At the r2SCAN with HSE06 band edges level, nitrogen at the selenium position (NSe) in Cu2ZnSiSe2S2 (C2, no. 5) (remark: further charges may be stable) shows a charge-state transition level (-1/0) referenced to the VBM of 0.46 eV and a charge-state transition level (-1/0) under the CBM of 1.59 eV.
According to r2SCAN with HSE06 band edges, interstitial calcium (Ca_i) in parawollastonite (calcium metasilicate) (remark: further charges may be stable) has a charge-state transition level (+1/+2) referenced to the VBM of 5.77 eV, a charge-state transition level (+1/+2) under the CBM of 0.94 eV, a charge-state transition level (0/+1) referenced to the VBM of 6.03 eV and a charge-state transition level (0/+1) under the CBM of 0.68 eV.